Formula; Space group; Functional; Energy of formation [eV/atom]
BeZnGe2As4; I-4; r2SCAN; -0.2
Pd4Si; Cmmm, No. 65; r2SCAN; -0.5
KCu8As4; I4/m, No. 87; r2SCAN; -0.1
Sc2GeP; Cmcm, No. 63; HSE06; -1.3